Co1 Ni1 [R3̄m], (0001)-oriented surface by r²SCAN -> WF 4.77 eV
Nb2 Pb1 S4 Sn1 [R3̄m], (0001)-oriented surface by r2SCAN+rVV10 -> WF 2.60 eV
Hf1 N2 Zr1 [P6₃/mmc], (101̄1)-oriented surface by r²SCAN -> WF 3.14 eV
Hf2In [P63/mmc], (10-12) surface by r²SCAN -> WF 3.97 eV
Ga3 Mn1 [P4₂/mnm], (112)-oriented surface by r²SCAN -> WF 4.30 eV
B1 Mo1 Re2 [Cmcm], (021)-oriented surface by GGA-PBEsol -> WF 4.75 eV
La1 Ni1 Zn1 [Pnma], (100)-oriented surface, nonmagnetic calculation by r²SCAN -> WF 2.51 eV
NaCa4Ag2Te6 [P-3m1], (0001) surface by r²SCAN -> WF 4.05 eV
Al12 Cd4 Mg13 [I4̄3m], (110)-oriented surface by r²SCAN -> WF 3.84 eV
Ru2 Si2 Sm1 [P4/nmm], (103)-oriented surface by r²SCAN -> WF 4.13 eV
N1 Sc1 V2 [P4/nmm], (001)-oriented surface by r²SCAN -> WF 2.93 eV
Pd3 Ta1 [Pmmn], (012)-oriented surface by r²SCAN -> WF 4.75 eV
Os1 W3 Zr2 [R3̄m], (011̄2)-oriented surface by r²SCAN -> WF 4.00 eV
Hf1 P1 V1 [Pnma], (001)-oriented surface by r²SCAN -> WF 4.04 eV
Au5 Ca6 Sb1 [Immm], (123)-oriented surface by r²SCAN -> WF 3.00 eV
Si3 W2 [I4/mmm], (105)-oriented surface by r²SCAN -> WF 4.65 eV
Al3 Sc2 W1 [P4/mmm], (103)-oriented surface by r²SCAN -> WF 4.05 eV
Pd2AuPb [P4/mmm], (101) surface by r²SCAN -> WF 4.38 eV
Mo7 N13 [P3̄m1], (0001)-oriented surface by r2SCAN+rVV10 -> WF 7.12 eV
As1 Ga3 Ta2 [Amm2], (100)-oriented surface by r²SCAN -> WF 4.16 eV
C8 Cs3 [R3̄m], (0001)-oriented surface by r2SCAN+rVV10 -> WF 2.01 eV
H3 Mo3 N1 [P3̄m1], (0001)-oriented surface by r²SCAN -> WF 4.11 eV
Au1 Hf9 Pd4 [P4/mmm], (001)-oriented surface by r²SCAN -> WF 4.65 eV
Ni1 P1 Tb1 [P6₃/mmc], (101̄3)-oriented surface, nonmagnetic calculation by r²SCAN -> WF 3.00 eV
Cs1 Ru2 Sc3 Sn1 [I4/mmm], (001)-oriented surface by r²SCAN -> WF 1.78 eV
Ba2 O6 Ta1 Th1 [I4/m], (114)-oriented surface by r²SCAN -> WF 2.29 eV
Ba1 Sn2 Te2 [P3̄m1], (011̄1)-oriented surface by r2SCAN+rVV10 -> WF 4.52 eV
Cu3 Mg1 [Pm3̄m], (221)-oriented surface by r²SCAN -> WF 4.20 eV
Cu1 Ni2 O4 [Fd3̄m], (100)-oriented surface by r²SCAN -> WF 5.35 eV
Ni2 Rh3 Ta10 [Pnnm], (021)-oriented surface, nonmagnetic calculation by r²SCAN -> WF 3.99 eV
TaNbC2 [R-3m], (10-14) surface by r²SCAN -> WF 3.62 eV
Ca2CrO4 [Pbam], (101) surface by r²SCAN -> WF 2.79 eV